According to DFT-r2SCAN, NbVW in P4/nmm has an interband ε_2 at 3 eV of 20 and an interband ε_2 at 5 eV of 19.
According to DFT-r2SCAN, Y3PtGa3Sn2 in P-62m has an interband ε_2 at 0.5 eV of 30, an interband ε_2 at 0.75 eV of 19, an interband ε_2 at 1 eV of 14, an interband ε_2 at 1.25 eV of 18, an interband ε_2 at 1.5 eV of 25 and an interband ε_2 at 2 eV of 25.